crystal	symmetry	system	method	remark	result
MoReS<sub>4</sub>	-	2D slab, +1.2% biaxial strain in its plane	DFT-PBE	-	density of states within about 0.2 eV of the Fermi energy 0.588 states/eV per atom; strain energy E<sub>s</sub> 2.316 meV per atom; mean in-plane stress (σ<sub>xx</sub> + σ<sub>yy</sub>)/2 (negative in compression) 0.948 N/m
body-centered tetragonal In	-	+1.2% biaxial strain in the (001) plane	PW91	-	density of states within about 0.2 eV of the Fermi energy 0.470 states/eV per atom; average v<sub>F</sub> 14.12 10⁵ m/s
trigonal Sn<sub>3</sub>Se<sub>4</sub>Te<sub>2</sub>	P-3m1, No. 164	-	PBE+D3(BJ)	-	density of states within about 0.2 eV of the Fermi energy 0.268 states/eV per atom
monoclinic Pb<sub>3</sub>Hg<sub>2</sub>Te<sub>5</sub>	C2/m, No. 12	-	revTPSS	doubtful	density of states within about 0.2 eV of the Fermi energy 0.241 states/eV per atom
monoclinic SrCaAl<sub>4</sub>Si<sub>4</sub>	P2/m, No. 10	-	revTPSS	doubtful	density of states within about 0.2 eV of the Fermi energy 0.113 states/eV per atom
cubic Li<sub>2</sub>PdAl	F-43m, No. 216	-	LAK	-	density of states within about 0.2 eV of the Fermi energy 0.353 states/eV per atom; average v<sub>F</sub> 9.036 10⁵ m/s
tetragonal ThSb<sub>2</sub>	P4/nmm, No. 129	-0.75% biaxial strain in the (110) plane	DFT (LDA)	-	density of states within about 0.2 eV of the Fermi energy 0.383 states/eV per atom
monoclinic HfZr	Cm, No. 8	on the lattice of HfTi	DFT-PBE	-	density of states within about 0.2 eV of the Fermi energy 0.837 states/eV per atom
tetragonal ZrTiSe<sub>4</sub>	P-4m2, No. 115	-	DFT-PBE	doubtful	density of states within about 0.2 eV of the Fermi energy 0.112 states/eV per atom
hexagonal Li<sub>2</sub>Ga	P6<sub>3</sub>/mmc, No. 194	on the lattice of Ti2Ga	DFT (LDA)	-	density of states within about 0.2 eV of the Fermi energy 0.351 states/eV per atom
orthorhombic Na<sub>3</sub>SbAs<sub>2</sub>Cl<sub>2</sub>	Fmm2, No. 42	at 3 GPa	SCAN	doubtful	density of states within about 0.2 eV of the Fermi energy 0.297 states/eV per atom
hexagonal CrNbS<sub>4</sub>	P-6m2, No. 187	at 6 GPa	revPBE+SOC	doubtful	density of states within about 0.2 eV of the Fermi energy 0.454 states/eV per atom
RuZrTiN3	P3m1	-	RPBE	-	density of states within about 0.2 eV of the Fermi energy 0.392 states/eV per atom
orthorhombic NbWSi<sub>4</sub>	Amm2, No. 38	+2.25% biaxial strain in the (010) plane, other dimensions held	DFT-PBEsol	-	density of states within about 0.2 eV of the Fermi energy 0.620 states/eV per atom
tetragonal Si<sub>2</sub>CGe	P-4m2, No. 115	-2% biaxial strain in the (001) plane	DFT-PBE	-	density of states within about 0.2 eV of the Fermi energy 0.242 states/eV per atom; strain energy E<sub>s</sub> 8.622 meV per atom; mean biaxial stress (tension positive) -3.845 GPa
orthorhombic ZrPtSi<sub>2</sub>	Pmn2<sub>1</sub>, No. 31	-	DFT (LDA)	-	density of states within about 0.2 eV of the Fermi energy 0.257 states/eV per atom